Computed values

At the GGA-PBEsol level, W3Ge4 (I4/mmm) shows a calculated band gap of 0.0 eV.
According to LDA, ReB3 (R-3m) (-3% biaxial strain parallel to (0001)) has a density of states within about 0.2 eV of the Fermi level of 0.270 states/eV per atom.